Formula  Symmetry  Functional  Remark  Directional harmonic mean hole mass ⟨1/mh*⟩⁻¹ [mₑ]
tetragonal Mg2SiTe4  I-42m  DFT (PBEsol)  doubtful  0.581